Crystal, Symmetry, Theory, Result
Fe2O12Se4Sr, P2/m, r2SCAN+U, mean Bader charge (Sr) 1.72 e; mean Bader charge (Fe) 2.00 e; mean Bader charge (Se) 2.09 e; mean Bader charge (O) -1.17 e
Au4MgSc2Sn, R-3m, DFT-r2SCAN, mean Bader charge (Sc) 1.65 e; mean Bader charge (Mg) 1.62 e; mean Bader charge (Au) -1.28 e; mean Bader charge (Sn) 0.21 e
AsC2Ta4Zn, P-6m2, DFT-r2SCAN, mean Bader charge (Ta) 1.48 e; mean Bader charge (Zn) -0.67 e; mean Bader charge (C) -2.04 e; mean Bader charge (As) -1.20 e
Cl6Fr2KSc, Fm-3m, r2SCAN+rVV10, mean Bader charge (Fr) 0.90 e; mean Bader charge (K) 0.84 e; mean Bader charge (Sc) 2.02 e; mean Bader charge (Cl) -0.78 e